Simulation summary

Sc4TiAl3 (P4/mmm), neutral Ti vacancy, 32-atom cell by PBEsol => mean outward relaxation of the nearest neighbours around the defect -0.102 Å, largest displacement of a host atom 0.102 Å
A15 Mo3Al (Pm-3n), Ag substituting for Mo, 1 in 24 by r²SCAN => energy of substitution 2.68 eV
CaRuCoSi₂ (I4̄m2), (100) face, 10.0 Å slab by HSE06 => calculated VBM–CBM gap 0.00 eV
Mg₃Zn₃S₅Se (Cm), neutral zinc antisite on the magnesium site (ZnMg) (next to 4 S), 36-atom supercell, elemental reference states by PBEsol => formation enthalpy 1.23 eV
PtPd₈Sn₂, (001) thin film, thickness t ≈ 12 Å (ordered-cell indices), Cu substitution at the outermost Pd sites by r²SCAN => work function φ 4.37 eV
W₂Al, (112̄0) thin film, ≈13-Å-thick layer, film plane {110} in the underlying cubic frame, outermost Al exchanged for Pt by PBEsol => mean distance to the closest neighbouring atom 2.637 Å, vertical distance between the top and bottom atoms 11.00 Å, distance from a substituted site to the nearest host atom in the film 2.739 Å
Sc₁₄HfTi (Amm2) by HSE06 => electronic DOS in a window of about ±0.4 eV centered on the Fermi energy 1.243 states/eV per atom
Sr₃NbTi₂O₉ (P3̄m1), neutral oxygen vacancy defect (VO) (next to 2 Ti), periodic cell with 30 atoms by r²SCAN => electronic DOS in a window of about ±0.4 eV centered on the Fermi energy 0.292 states/eV per atom
NiAu2Zn3 (P4/mmm) by HSE06 => volume 14.6 Å3/atom
HfZrO4 (I41md), neutral Cu interstitial, 24-atom cell, from the pure elements by r²SCAN => formation enthalpy 5.66 eV
Rb₄Zn₂PbSn (Amm2) by MACE-MPA-0 (machine-learned potential) => bulk modulus B 10 GPa
K₂Li₄SbAs (Pmm2) by AM05 => volume 25.5 Å3/atom